* CaScSe2 in R-3m, (10-10) surface, 5.7 Å film: SOGGA work function φ 3.31 eV
* AgCu in R-3m, #166: r2SCAN formation energy from the elements 0.10 eV per atom
* Ga7As2Sb5 in Cm, #8, neutral antimony on the gallium site (site 6 of 7), supercell size: 42 atoms, reference: pure elements: r2SCAN+D4 (remark: doubtful: it includes the strain energy of another functional's geometry) defect formation energy 1.58 eV
* ScTiVIr2 in I-4m2, #119: WC density of states N(E) averaged over approximately EF ± 0.4 eV 0.831 states/eV per atom
* RbZn4P3 in R-3m, #166, neutral phosphorus monovacancy (4-fold site), supercell size: 32 atoms, reference: pure elements: LDA (remark: doubtful: it includes the strain energy of another functional's geometry) defect formation energy 1.94 eV
* SnZrO3 in R-3, sheet, 2 layers: r2SCAN (remark: doubtful) CBM effective mass 3.37 mₑ
* NaLi3Ti4Ir4Sn4 in P-43m, #215: PBEsol CBM effective mass 0.82 mₑ
* NbSe2Cl2 in P-1, sheet, 2 layers: BEEF-vdW ionization potential 5.52 eV